DFT results

Within optB88-vdW//rev-vdW-DF2, OC(O)CCO(ads) → CC(O)O(ads) + CO(ads) on Ir(100) (remark: not checked against measurements) is found to have a reaction energy relative to isolated adsorbed species, without coadsorbate interactions of -0.89 eV.

Within r2SCAN+rVV10, ZnEt2 adsorbed on 4H-SiC(000-1), with one H on each top C atom (molecular adsorption, coverage 1.02 nm⁻²) is found to have a total Bader charge summed over the adsorbate atoms, net of nuclear charge of -0.01 e and an adsorption-induced change in vacuum level, ΔE$_{vac}$ of 0.02 eV.